compound	system	method	remark	result
gaseous Cr(CO)6	name: hexacarbonylchromium	r²SCAN-D4//ωB97X-D3(BJ)	-	vertical ionization energy 8.81 eV
gaseous CMe4	name: neopentane	PBE0-D3(BJ)//ωB97X-D3(BJ)	-	vertical ionization energy 10.88 eV; adiabatic ionization energy (AIE) 9.80 eV
gaseous CoCp(CNMe)	name: (cyclopentadienyl)(methyl isocyanide)cobalt	B2GP-PLYP-D3(BJ)//ωB97X-D3(BJ)	-	vertical ionization energy 6.71 eV
gaseous HiPr-amd	name: N,N'-diisopropylacetamidine	PBE0-D3(BJ)//ωB97X-D3(BJ)	-	vertical ionization energy 7.78 eV; adiabatic ionization energy (AIE) 7.43 eV
gaseous MoO2ClBr	name: bromochlorodioxomolybdenum	r²SCAN-D4//ωB97X-D3(BJ)	not checked against measurements	vertical ionization energy 11.18 eV; adiabatic ionization energy (AIE) 11.13 eV; vertical electron affinity 1.76 eV; EA_ad 2.45 eV; vertical photodetachment energy of the anion 2.81 eV
gaseous AuCl(PH3)	name: chloro(phosphine)gold	B2GP-PLYP-D3(BJ)//ωB97X-D3(BJ)	not checked against measurements	vertical ionization energy 9.59 eV; adiabatic ionization energy (AIE) 9.50 eV; vertical electron affinity 0.26 eV
gaseous InF(NH2)	name: amidofluoroindium	ωB97M-V//ωB97X-D3(BJ)	not checked against measurements	vertical ionization energy 8.83 eV; adiabatic ionization energy (AIE) 7.73 eV; vertical electron affinity 2.00 eV; EA_ad 2.40 eV; vertical photodetachment energy of the anion 2.70 eV
gaseous B(CF3)3	name: tris(trifluoromethyl)borane	B2GP-PLYP-D3(BJ)//ωB97X-D3(BJ)	-	vertical ionization energy 13.51 eV
gaseous Mo(OAc)2	name: bis(acetato)molybdenum	r²SCAN-D4//ωB97X-D3(BJ)	not checked against measurements	vertical ionization energy 8.07 eV; adiabatic ionization energy (AIE) 7.13 eV; vertical electron affinity 0.19 eV
gaseous ZnH(CF3)	name: hydrido(trifluoromethyl)zinc	CCSD(T)//ωB97X-D3(BJ)	not checked against measurements	vertical ionization energy 11.17 eV; adiabatic ionization energy (AIE) 10.30 eV; EA_ad 0.27 eV; vertical photodetachment energy of the anion 1.28 eV
gaseous Mo(O2CH)	name: (formato)molybdenum	B2GP-PLYP-D3(BJ)//ωB97X-D3(BJ)	not checked against measurements	vertical ionization energy 7.49 eV; adiabatic ionization energy (AIE) 6.71 eV; vertical electron affinity 0.65 eV
gaseous MnO2	name: manganese dioxide	CCSD(T)//ωB97X-D3(BJ)	spin-contaminated	vertical ionization energy 10.64 eV
gaseous As(OEt)2	name: diethoxoarsenic	ωB97M-V//ωB97X-D3(BJ)	not checked against measurements	vertical ionization energy 7.61 eV; adiabatic ionization energy (AIE) 6.73 eV; vertical electron affinity 0.63 eV; EA_ad 0.99 eV; vertical photodetachment energy of the anion 1.24 eV
gaseous HfCpF3	name: (cyclopentadienyl)trifluorohafnium	ωB97M-V//ωB97X-D3(BJ)	not checked against measurements	vertical ionization energy 9.87 eV; adiabatic ionization energy (AIE) 9.33 eV
gaseous MnI(CO)5	name: pentacarbonyliodomanganese	r²SCAN-D4//ωB97X-D3(BJ)	not checked against measurements; the double hybrid and the other functionals disagree	vertical ionization energy 8.37 eV; adiabatic ionization energy (AIE) 8.49 eV
gaseous InF(NH2)2	name: diamidofluoroindium	ωB97M-V//ωB97X-D3(BJ)	not checked against measurements	vertical ionization energy 9.98 eV; adiabatic ionization energy (AIE) 9.06 eV; EA_ad 0.97 eV; vertical photodetachment energy of the anion 2.06 eV
gaseous BMe2(OtBu)	name: (tert-butoxy)dimethylborane	ωB97M-V//ωB97X-D3(BJ)	not checked against measurements	vertical ionization energy 9.88 eV; adiabatic ionization energy (AIE) 9.15 eV
gaseous TaCl4(OMe)	name: tetrachloro(methoxo)tantalum	B2GP-PLYP-D3(BJ)//ωB97X-D3(BJ)	not checked against measurements	vertical ionization energy 10.71 eV; adiabatic ionization energy (AIE) 9.74 eV; vertical electron affinity 1.14 eV; EA_ad 1.98 eV; vertical photodetachment energy of the anion 2.27 eV
gaseous Ti(SH)4	name: tetrakis(sulfanyl)titanium	B2GP-PLYP-D3(BJ)//ωB97X-D3(BJ)	not checked against measurements	vertical ionization energy 9.68 eV; adiabatic ionization energy (AIE) 8.99 eV; vertical electron affinity 1.58 eV; EA_ad 2.15 eV; vertical photodetachment energy of the anion 2.50 eV
gaseous ZrFCl	name: chlorofluorozirconium	r²SCAN-D4//ωB97X-D3(BJ)	not a one-electron transition, so may not be a spectrum's first strong band	vertical ionization energy 7.46 eV
gaseous VO2Cl	name: chlorodioxovanadium	B2GP-PLYP-D3(BJ)//ωB97X-D3(BJ)	not checked against measurements; the double hybrid and the other functionals disagree; spin-contaminated	vertical ionization energy 12.66 eV; adiabatic ionization energy (AIE) 12.13 eV
gaseous CBr3	name: tribromomethyl radical	r²SCAN-D4//ωB97X-D3(BJ)	not checked against measurements	vertical ionization energy 8.07 eV; vertical electron affinity 0.81 eV; EA_ad 2.27 eV; vertical photodetachment energy of the anion 3.14 eV
gaseous IrCp(CO)(CNMe)	name: carbonyl(cyclopentadienyl)(methyl isocyanide)iridium	B2GP-PLYP-D3(BJ)//ωB97X-D3(BJ)	not checked against measurements	vertical ionization energy 6.82 eV; adiabatic ionization energy (AIE) 6.67 eV
gaseous MoCl(OEt)	name: chloro(ethoxo)molybdenum	B2GP-PLYP-D3(BJ)//ωB97X-D3(BJ)	not checked against measurements	vertical ionization energy 7.69 eV; adiabatic ionization energy (AIE) 7.17 eV; EA_ad 1.40 eV; vertical photodetachment energy of the anion 1.96 eV